- HBr-modified α-MoO3(010) (3.1 molecules/nm² adsorbed on the bare surface), 1.29 nm² cell: r2SCAN+rVV10 (remark: a rebuilt layer, which a real surface needn't reach; the slab may be too thin) pre-modification mean Bader charge, lifted surface Mo bonded to 4 added Br 2.80 e, post-modification mean Bader charge, lifted surface Mo bonded to 4 added Br 2.20 e